r²SCAN run on a-InGaZnO (In:Ga:Zn = 2:1:2), O atom (bonded to 1 In and 3 Zn; 2.84 Å from the defect) at an O vacancy (charge 0; the missing O was bonded to 1 In and 3 Zn; nearest metals Zn at 1.5 Å, In at 1.9 Å, Zn at 2.3 Å, Zn at 2.5 Å and Zn at 3.7 Å) (remark: not checked against measurements; a learned potential made the glass; with the core hole its sign may differ) finished: initial-state O 1s core-level binding energy shift relative to the O average in the defect-free film = -0.42 eV, defect-induced initial-state shift in the O 1s binding energy of the same atom = -0.27 eV
r²SCAN run on a-InGaO (In:Ga = 1:2), O atom (bonded to 2 In and 2 Ga; 2.75 Å from the defect) at interstitial H (charge +1; as a hydroxyl; nearest metals Ga at 2.4 Å, Ga at 2.5 Å, In at 2.5 Å, Ga at 2.6 Å and In at 2.8 Å) (remark: not checked against measurements; a learned potential made the glass; without the cell's charged background, about 0.2 eV higher per unit of positive charge; with the core hole its sign may differ) finished: initial-state O 1s core-level binding energy shift relative to the O average in the defect-free film = -0.40 eV, defect-induced initial-state shift in the O 1s binding energy of the same atom = 0.06 eV
r²SCAN run on a-InZnO (In:Zn = 1:1), O atom (bonded to 3 In; 3.10 Å from the defect) at an O vacancy holding one H (charge -1; as H on metal; the missing O was bonded to 1 In and 3 Zn; nearest metals Zn at 2.2 Å, Zn at 2.2 Å, Zn at 2.2 Å, In at 2.3 Å and Zn at 2.7 Å) (remark: not checked against measurements; a learned potential made the glass; it may ionize in a larger cell; metals trap two of the electrons, and in HSE06 such forms are almost never as stable as charge +1; without the cell's charged background, about 0.2 eV higher per unit of positive charge; with the core hole its sign may differ) finished: initial-state O 1s core-level binding energy shift relative to the O average in the defect-free film = -0.37 eV, defect-induced initial-state shift in the O 1s binding energy of the same atom = 0.09 eV
r²SCAN run on a-Ga₂O₃, O atom (bonded to 3 Ga; 3.24 Å from the defect) at an O vacancy (charge 0; the missing O was bonded to 3 Ga; nearest metals Ga at 1.6 Å, Ga at 1.6 Å, Ga at 2.7 Å, Ga at 3.1 Å and Ga at 3.6 Å) (remark: not checked against measurements; a learned potential made the glass; with the core hole its sign may differ) finished: initial-state O 1s core-level binding energy shift relative to the O average in the defect-free film = -0.25 eV, defect-induced initial-state shift in the O 1s binding energy of the same atom = -0.34 eV
r²SCAN run on a-InGaZnO (In:Ga:Zn = 1:3:6), O atom (bonded to 2 Ga and 1 Zn; 1.95 Å from the defect) at an O vacancy holding two H (charge +2; as one H on metal and a hydroxyl; the missing O was bonded to 2 Ga and 1 Zn; nearest metals Ga at 1.8 Å, Ga at 1.9 Å, Zn at 2.6 Å, Zn at 3.2 Å and Ga at 3.4 Å) (remark: not checked against measurements; a learned potential made the glass; without the cell's charged background, about 0.2 eV higher per unit of positive charge; with the core hole its sign may differ) finished: initial-state O 1s core-level binding energy shift relative to the O average in the defect-free film = 0.43 eV, defect-induced initial-state shift in the O 1s binding energy of the same atom = 0.61 eV
r²SCAN run on a-InGaZnO (In:Ga:Zn = 4:1:1), O atom (bonded to 4 In; 3.96 Å from the defect) at interstitial H (charge -1; as a hydroxyl; nearest metals In at 2.6 Å, In at 2.7 Å, In at 2.7 Å, In at 2.7 Å and In at 2.7 Å) (remark: not checked against measurements; a learned potential made the glass; the structure isn't a minimum in HSE06; it may ionize in a larger cell; metals trap two of the electrons, and in HSE06 such forms are almost never as stable as charge +1; without the cell's charged background, about 0.2 eV higher per unit of positive charge; with the core hole its sign may differ) finished: initial-state O 1s core-level binding energy shift relative to the O average in the defect-free film = 0.60 eV, defect-induced initial-state shift in the O 1s binding energy of the same atom = 0.26 eV
r²SCAN run on a-InGaZnO (In:Ga:Zn = 1:2:1), O atom (bonded to 2 Ga and 1 Zn; 2.77 Å from the defect) at an O vacancy holding two H (charge 0; as two H on metals; the missing O was bonded to 1 In, 1 Ga and 1 Zn; nearest metals Zn at 1.8 Å, Ga at 2.1 Å, In at 2.6 Å, Ga at 3.1 Å and Ga at 3.2 Å) (remark: not checked against measurements; a learned potential made the glass; with the core hole its sign may differ) finished: initial-state O 1s core-level binding energy shift relative to the O average in the defect-free film = 0.08 eV, defect-induced initial-state shift in the O 1s binding energy of the same atom = -0.07 eV
r²SCAN run on a-InZnO (In:Zn = 2:1), O atom (bonded to 3 In and 1 Zn; 2.27 Å from the defect) at interstitial H (charge +1; as a hydroxyl; nearest metals Zn at 2.4 Å, In at 2.6 Å, Zn at 2.8 Å, In at 2.9 Å and In at 2.9 Å) (remark: not checked against measurements; a learned potential made the glass; without the cell's charged background, about 0.2 eV higher per unit of positive charge; with the core hole its sign may differ) finished: initial-state O 1s core-level binding energy shift relative to the O average in the defect-free film = -0.07 eV, defect-induced initial-state shift in the O 1s binding energy of the same atom = 0.16 eV
r²SCAN run on amorphous In-Ga-Zn oxide (In:Ga:Zn = 2:3:1), O atom (bonded to 3 Ga; 3.84 Å from the defect) at interstitial H (charge -1; as a hydroxyl; nearest metals Ga at 2.3 Å, Ga at 2.3 Å, Ga at 2.7 Å, In at 2.8 Å and In at 2.9 Å) (remark: not checked against measurements; a learned potential made the glass; metals trap two of the electrons, and in HSE06 such forms are almost never as stable as charge +1; without the cell's charged background, about 0.2 eV higher per unit of positive charge; with the core hole its sign may differ) finished: initial-state O 1s core-level binding energy shift relative to the O average in the defect-free film = 0.34 eV, defect-induced initial-state shift in the O 1s binding energy of the same atom = 0.19 eV
r²SCAN run on amorphous Ga-Zn oxide (Ga:Zn = 5:1), O atom (bonded to 3 Ga; 2.68 Å from the defect) at an O vacancy (charge 0; the missing O was bonded to 3 Ga; nearest metals Ga at 1.3 Å, Ga at 1.4 Å, Ga at 3.0 Å, Ga at 3.2 Å and Ga at 3.5 Å) (remark: not checked against measurements; a learned potential made the glass; includes a lasting rearrangement of the glass; with the core hole its sign may differ) finished: initial-state O 1s core-level binding energy shift relative to the O average in the defect-free film = 0.23 eV, defect-induced initial-state shift in the O 1s binding energy of the same atom = -0.32 eV
r²SCAN run on a-InGaZnO (In:Ga:Zn = 1:1:4), O atom (bonded to 4 Zn; 3.29 Å from the defect) at interstitial H (charge -1; as a hydroxyl; nearest metals Zn at 2.5 Å, Zn at 2.5 Å, Zn at 2.5 Å, Zn at 2.8 Å and Ga at 3.2 Å) (remark: not checked against measurements; a learned potential made the glass; it may ionize in a larger cell; metals trap two of the electrons, and in HSE06 such forms are almost never as stable as charge +1; without the cell's charged background, about 0.2 eV higher per unit of positive charge; with the core hole its sign may differ) finished: initial-state O 1s core-level binding energy shift relative to the O average in the defect-free film = 0.13 eV, defect-induced initial-state shift in the O 1s binding energy of the same atom = 0.13 eV
r²SCAN run on a-InGaO (In:Ga = 3:1), O atom (bonded to 4 In; 3.14 Å from the defect) at interstitial H (charge -1; as H on metal; nearest metals In at 1.8 Å, In at 2.1 Å, In at 2.3 Å, In at 2.8 Å and In at 3.5 Å) (remark: not checked against measurements; a learned potential made the glass; usually not the lowest form at this charge; without the cell's charged background, about 0.2 eV higher per unit of positive charge; with the core hole its sign may differ) finished: initial-state O 1s core-level binding energy shift relative to the O average in the defect-free film = 0.13 eV, defect-induced initial-state shift in the O 1s binding energy of the same atom = -0.30 eV
r²SCAN run on low-density non-crystalline InGaZnO₄ (mass density 5.24 g/cm³), O atom (bonded to 1 In and 3 Zn; 2.81 Å from the defect) at an O vacancy with one H 2.1 Å away (charge -1; as H on metal; the missing O was bonded to 2 Ga and 1 Zn; the metals nearest to the vacant site are Ga at 1.4 Å, Ga at 1.4 Å, Zn at 1.9 Å, Ga at 3.8 Å and In at 3.8 Å) (remark: not checked against measurements; a learned potential made the glass; metals trap two of the electrons, and in HSE06 such forms are almost never as stable as charge +1; without the cell's charged background, about 0.2 eV higher per unit of positive charge; with the core hole its sign may differ) finished: initial-state O 1s core-level binding energy shift relative to the O average in the defect-free film = 0.10 eV, defect-induced initial-state shift in the O 1s binding energy of the same atom = -0.23 eV
r²SCAN run on a-InGaZnO (In:Ga:Zn = 3:1:1), O atom (bonded to 3 In; 3.86 Å from the defect) at an O vacancy (charge +2; the missing O was bonded to 2 In and 2 Zn; nearest metals Zn at 2.1 Å, In at 2.2 Å, In at 2.4 Å, Zn at 3.1 Å and In at 3.8 Å) (remark: not checked against measurements; a learned potential made the glass; without the cell's charged background, about 0.2 eV higher per unit of positive charge; with the core hole its sign may differ) finished: initial-state O 1s core-level binding energy shift relative to the O average in the defect-free film = -0.21 eV, defect-induced initial-state shift in the O 1s binding energy of the same atom = -0.19 eV
r²SCAN run on a-GaZnO (Ga:Zn = 1:1), O atom (bonded to 1 Ga and 3 Zn; 2.95 Å from the defect) at an O vacancy holding one H (charge +1; as H on metal; the missing O was bonded to 2 Ga and 1 Zn; nearest metals Ga at 1.5 Å, Ga at 2.1 Å, Zn at 2.3 Å, Ga at 3.3 Å and Ga at 3.4 Å) (remark: not checked against measurements; a learned potential made the glass; without the cell's charged background, about 0.2 eV higher per unit of positive charge; with the core hole its sign may differ) finished: initial-state O 1s core-level binding energy shift relative to the O average in the defect-free film = 0.67 eV, defect-induced initial-state shift in the O 1s binding energy of the same atom = 0.09 eV
r²SCAN run on amorphous In-Zn oxide (In:Zn = 1:5), O atom (bonded to 1 In and 3 Zn; 2.40 Å from the defect) at interstitial H (charge -1; as H on metal; nearest metals Zn at 1.6 Å, Zn at 1.8 Å, Zn at 2.2 Å, Zn at 3.3 Å and Zn at 3.3 Å) (remark: not checked against measurements; a learned potential made the glass; usually not the lowest form at this charge; includes a lasting rearrangement of the glass; without the cell's charged background, about 0.2 eV higher per unit of positive charge; with the core hole its sign may differ) finished: initial-state O 1s core-level binding energy shift relative to the O average in the defect-free film = -0.02 eV, defect-induced initial-state shift in the O 1s binding energy of the same atom = -0.15 eV
r²SCAN run on a-InGaO (In:Ga = 1:1), O atom (bonded to 1 In and 2 Ga; to 2 In and 2 Ga without the defect; 1.93 Å from the defect) at an O vacancy (charge +2; the missing O was bonded to 3 In and 1 Ga; nearest metals In at 2.4 Å, In at 2.4 Å, Ga at 2.5 Å, In at 2.6 Å and Ga at 3.1 Å) (remark: not checked against measurements; a learned potential made the glass; includes a lasting rearrangement of the glass; without the cell's charged background, about 0.2 eV higher per unit of positive charge; with the core hole its sign may differ) finished: initial-state O 1s core-level binding energy shift relative to the O average in the defect-free film = 0.39 eV, defect-induced initial-state shift in the O 1s binding energy of the same atom = -0.03 eV
r²SCAN run on a-InGaZnO (In:Ga:Zn = 1:4:1), O atom (bonded to 1 In and 3 Ga; 2.36 Å from the defect) at an O vacancy (charge 0; the missing O was bonded to 1 In, 1 Ga and 2 Zn; nearest metals Zn at 1.7 Å, In at 1.7 Å, Zn at 1.8 Å, Ga at 2.4 Å and Ga at 3.6 Å) (remark: not checked against measurements; a learned potential made the glass; with the core hole its sign may differ) finished: initial-state O 1s core-level binding energy shift relative to the O average in the defect-free film = 0.04 eV, defect-induced initial-state shift in the O 1s binding energy of the same atom = 0.12 eV
r²SCAN run on a-InGaO (In:Ga = 1:5), O atom (bonded to 2 In and 1 Ga; to 1 In and 2 Ga without the defect; 2.96 Å from the defect) at an O vacancy holding one H (charge +1; as H on metal; the missing O was bonded to 3 Ga; nearest metals Ga at 1.5 Å, Ga at 1.9 Å, Ga at 3.4 Å, Ga at 3.6 Å and Ga at 3.6 Å) (remark: not checked against measurements; a learned potential made the glass; includes a lasting rearrangement of the glass; without the cell's charged background, about 0.2 eV higher per unit of positive charge; with the core hole its sign may differ) finished: initial-state O 1s core-level binding energy shift relative to the O average in the defect-free film = -0.22 eV, defect-induced initial-state shift in the O 1s binding energy of the same atom = -0.67 eV
r²SCAN run on amorphous In-Ga-Zn oxide (In:Ga:Zn = 2:1:1), O atom (bonded to 1 In, 1 Ga and 1 Zn; 3.79 Å from the defect) at an O vacancy (charge +2; the missing O was bonded to 3 In and 1 Zn; nearest metals In at 2.2 Å, In at 2.4 Å, In at 2.4 Å, Zn at 2.9 Å and Ga at 3.5 Å) (remark: not checked against measurements; a learned potential made the glass; includes a lasting rearrangement of the glass; without the cell's charged background, about 0.2 eV higher per unit of positive charge; with the core hole its sign may differ) finished: initial-state O 1s core-level binding energy shift relative to the O average in the defect-free film = -0.41 eV, defect-induced initial-state shift in the O 1s binding energy of the same atom = 0.08 eV
r²SCAN run on a-In₂O₃, O atom (bonded to 3 In; 2.61 Å from the defect) at interstitial H (charge +1; as a hydroxyl; nearest metals In at 2.6 Å, In at 2.6 Å, In at 2.6 Å, In at 2.7 Å and In at 2.8 Å) (remark: not checked against measurements; a learned potential made the glass; without the cell's charged background, about 0.2 eV higher per unit of positive charge; with the core hole its sign may differ) finished: initial-state O 1s core-level binding energy shift relative to the O average in the defect-free film = 0.05 eV, defect-induced initial-state shift in the O 1s binding energy of the same atom = 0.18 eV
r²SCAN run on a-GaZnO (Ga:Zn = 1:2), O atom (bonded to 2 Ga and 1 Zn; 3.06 Å from the defect) at interstitial H (charge -1; as H on metal; nearest metals Zn at 1.6 Å, Zn at 1.7 Å, Zn at 2.9 Å, Zn at 3.1 Å and Ga at 3.2 Å) (remark: not checked against measurements; a learned potential made the glass; usually not the lowest form at this charge; without the cell's charged background, about 0.2 eV higher per unit of positive charge; with the core hole its sign may differ) finished: initial-state O 1s core-level binding energy shift relative to the O average in the defect-free film = -0.21 eV, defect-induced initial-state shift in the O 1s binding energy of the same atom = -0.07 eV
r²SCAN run on a-GaZnO (Ga:Zn = 1:5), O atom (bonded to 4 Zn; 2.95 Å from the defect) at an O vacancy with one H 2.1 Å away (charge -1; as H on metal; the missing O was bonded to 1 Ga and 2 Zn; the metals nearest to the vacant site are Ga at 1.4 Å, Zn at 1.7 Å, Zn at 1.7 Å, Zn at 2.9 Å and Ga at 3.2 Å) (remark: not checked against measurements; a learned potential made the glass; metals trap two of the electrons, and in HSE06 such forms are almost never as stable as charge +1; without the cell's charged background, about 0.2 eV higher per unit of positive charge; with the core hole its sign may differ) finished: initial-state O 1s core-level binding energy shift relative to the O average in the defect-free film = -0.23 eV, defect-induced initial-state shift in the O 1s binding energy of the same atom = -0.12 eV
r²SCAN run on amorphous In-Ga-Zn oxide (In:Ga:Zn = 3:2:1), O atom (neighbours In at 2.13 Å (which has 5 O), In at 2.16 Å (6 O), In at 2.21 Å (6 O), In at 2.35 Å (5 O)), defect-free, quenched sample 4 (remark: not checked against measurements; a learned potential made the glass) finished: initial-state O 1s core-level binding energy shift relative to the O average in the defect-free film = -0.06 eV